Computed values

Task: estimate the r2SCAN+rVV10 result for Ga7AlO12 [P-1].
Answer: bulk modulus B 188 GPa

Q: What does r2SCAN meta-GGA give for Sr2Fe2Ge2N [C2/m]?
A: The maximum on-site magnetic moment is 2.49 μ_B, the spontaneous magnetization is 0.00 T, the absolute spin polarisation at the Fermi level is 0.00 % and the energy by which FM order is favored over the best competing order is -313 meV per magnetic atom.

Task: estimate the r2SCAN meta-GGA result for copper niobium selenide (Cu3NbSe4) [I-42m] (elements: metals).
Answer: ΔE for the lowest-energy site swap of two unlike atoms 2.29 eV

Q: What does r2SCAN meta-GGA give for Ta2Cr3Si [P63/mmc]?
A: The volume is 13.6 Å^3/atom.